DFT results

Calculations on the neutral point defect V_In (site 2 of 6) in As3In6P2Sb (#156) (36-site supercell, all Δμ = 0 relative to the elemental phases) with DFT (PBEsol) yield a defect formation energy of 1.76 eV.

With r2SCAN meta-GGA, we obtain for the (110) facet of GeLiPdSc (#216) (film thickness 6.6 Å) a computed energy gap of 0.00 eV.

Calculations on the (100) facet of perovskite CrInO3 (film thickness 8.0 Å) with HSE06 hybrid DFT (remark: not the ground state) yield an ionization energy of 6.33 eV.

With DFT (PBEsol), we obtain for the (11-20) facet of lanthanum lutetium oxide (LaLuO3) (#194) (film thickness 5.7 Å) an ionization energy of 4.15 eV.

With HSE12s, we obtain for the (10-11) surface of Ni2AgSn4 (R-3m) (10.9 Å film) (remark: doubtful: it includes the strain energy of another functional's geometry) a surface energy of 0.85 J m⁻².

With HISS, we obtain for a (110)-oriented slab of MgZn2Zr (about 9 Å thick, with indium in place of the outermost magnesium) an average DOS within approximately ±0.2 eV of the Fermi level of 0.425 states/eV per atom.

With optB86b-vdW, we obtain for a (100)-oriented slab of Pd2Si2Y (about 8 Å thick, with gold in place of the outermost palladium) a workfunction of 4.58 eV.

With r²SCAN+SOC, we obtain for a neutral Si vacancy (9-fold site) in Zr3MoSi2 (Pmc21) (24-atom cell, from the pure elements) (remark: doubtful: it includes the strain energy of another functional's geometry) a defect formation energy of 3.25 eV.

Calculations on the neutral point defect V_P (next to 4 Ga) in AlAs2Ga3P2 (#38) (32-site supercell, all Δμ = 0 relative to the elemental phases) with DFT (PBEsol) yield a defect formation energy of 3.34 eV.

With rev-vdW-DF2, we obtain for the point defect P_Si in copper metasilicate (CuSiO3) (#51) (25% P doping) (remark: not the ground state) a net spin magnetic moment per cell of 3 μ_B and a maximum site-projected spin moment of 0.513 μ_B.

With r2SCAN meta-GGA, we obtain for the (100) facet of Ag4Zn5 (#139) (film thickness 16.5 Å) an average DOS within approximately ±0.2 eV of the Fermi level of 0.296 states/eV per atom.

With N12, we obtain for BiCaFe2O6 (#146) (remark: doubtful: it includes the strain energy of another functional's geometry) a formation enthalpy of -1.51 eV/atom.

With r2SCAN meta-GGA, we obtain for the (11-20) facet of I6MnSbTl (#149) (film thickness 3.8 Å) an ionization energy of 6.15 eV.

With HISS, we obtain for the (110) facet of Mo4NbW2 (#107) (film thickness 11.1 Å) (remark: doubtful) an average DOS within approximately ±0.2 eV of the Fermi level of 0.505 states/eV per atom.

Calculations on the neutral point defect V_Ga in GaTi3 (#223) (periodic cell with 32 atoms) with HISS yield an average DOS within approximately ±0.4 eV of the Fermi level of 0.889 states/eV per atom.

With DFT (PBEsol), we obtain for Cd2Se3Te2Zn3 (#8) a computed energy gap of 0.00 eV.

With optB88-vdW, we obtain for Mo5Ta7W4 (#215) (remark: doubtful) a refractive index n (λ = 193 nm) of 0.905.

Calculations on the neutral point defect v_Si (next to 4 Si, 2 Ta and 2 V) in Si8Ta2TiV (#5) (36-site supercell, all Δμ = 0 relative to the elemental phases) with HSE06 hybrid DFT (remark: doubtful: it includes the strain energy of another functional's geometry) yield a defect formation energy of -0.15 eV.

Calculations on the (10-10) facet of silver monofluoride (AgF) (#194) (film thickness 5.3 Å) with DFT (PBEsol) yield a surface energy of 0.28 J m⁻².

Calculations on the neutral point defect Te_Cd (next to 2 Se and 2 Te) in Cd2Hg2SeTe3 (#38) (periodic cell with 32 atoms) with HSE06 hybrid DFT yield a computed widest DOS gap near the Fermi level EF of 0.789 eV, a computed energy gap between occupied and unoccupied states of 0.789 eV, a net spin magnetic moment per cell of 2 μ_B and a maximum site-projected spin moment of 0.854 μ_B.

Calculations on the (110) facet of Au4Pt5 (#139) (film thickness 12.0 Å) with vdW-DF3-opt2 yield a workfunction of 5.81 eV.

With r2SCAN meta-GGA, we obtain for the (11-20) facet of AgCu4Ni (#164) (film thickness 7.8 Å) a workfunction of 4.31 eV.

With BLYP, we obtain for a (101)-oriented slab of Rh2SnY3 (ca. 10 Å thick, in the ordered crystal's own setting, outermost Rh sites occupied by Ir) an average DOS within approximately ±0.2 eV of the Fermi level of 0.624 states/eV per atom.

Calculations on the (100) surface of ZrPd3 (I4/mmm) (4.0 Å film) with r2SCAN meta-GGA yield a workfunction of 4.36 eV.